* the reaction 1/2 [CoCl2]2(g) + 3/2 Si2H6(g) → CoSi2(s) + SiCl2(g) + 9/2 H2(g): ωB97M(2) with measured sublimation enthalpies and rev-vdW-DF2's formation energy of the solid (remark: the same calculation in ωB97M-V missed its lab check) Δ$_r$H(298 K) -2.27 eV
* gas-phase reaction [WOF4]2 → 2 WOF4: PBE0-D3(BJ) (remark: not checked against measurements) enthalpy of dissociation at 298 K 44.9 kJ/mol, ΔS of reaction at T = 298 K and p = 1 bar 172 J/(mol K)
* isolated system of one neutral neon atom and one neutral cesium atom, lowest electronic state found, positive if the Cs end is positive: scalar-relativistic r²SCAN dipole moment at R = 0.2 Å 3.34 D, dipole moment at R = 0.25 Å 1.92 D, dipole moment at R = 0.3 Å 2.16 D, dipole moment at R = 0.4 Å -1.40 D, dipole moment at R = 0.45 Å -0.94 D, dipole moment at R = 0.5 Å -0.08 D
* cubic In$_2$O$_3$ (space group Ia-3) in which Si replaces 3.12% of the In atoms (9.5×10²⁰ cm⁻³), periodic array of neutral dopants, site beside 6 O, at the undoped r2SCAN lattice, site symmetry -3, no spin-orbit coupling: TASK on r²SCAN geometries (remark: not checked against measurements; another form is close in energy, and other methods may prefer it) doped-to-undoped band velocity ratio at the Fermi surface, corrected for supercell band folding 0.98, unfolded spectral weight at the Fermi wave vector k$_F$ 97 %, fraction of the band's weight on silicon at the Fermi surface 0.8 %, wavefunction weight of the undoped band on the replaced atom at k$_F$ 1.7 %